compound  space group  case  method  remark  result
quartz (SiO2)  P3221  Zn incorporated on the Si sublattice (Zn_Si), most favourable atomic arrangement for each defect charge  HSE  depends on the cell's size; it may have changed its form; not checked against measurements  change in formation energy at a hydrostatic volume change of +1.5% (charge 0) -95 meV
LiAg2Ge  Fm-3m  -  r²SCAN  not checked against measurements; the phonons aren't converged  product ρλ of resistivity and mean free path (constant mean free path) 11.8 ×10⁻¹⁶ Ω m²
clean Ru(0001)  -  tetrakis(ethylmethylamido)hafnium adsorbed on a full inhibitor layer of aniline (bound by aniline → C6H6N* + ½ H2; 1.9 per nm²), 1.57 nm² supercell  transition-state theory on optB88-vdW//r²SCAN+rVV10  not checked against measurements; with estimated vibrations  Arrhenius activation energy of molecular desorption (250 °C) 1.25 eV; log10 of the rate constant of molecular desorption in s⁻¹ (150 °C) 5.5; log10 of the rate constant of molecular desorption in s⁻¹ (250 °C) 8.4; log10 of the rate constant of molecular desorption in s⁻¹ (350 °C) 10.3
electron-attachment-induced fragmentation of vapor-phase Zr(SiH3)Cl3 into Zr(SiH3)Cl2⁻ and neutral Cl  -  -  B2GP-PLYP-D3(BJ)//ωB97X-D3(BJ)  not checked against measurements  thermochemical threshold energy at 0 K 3.50 eV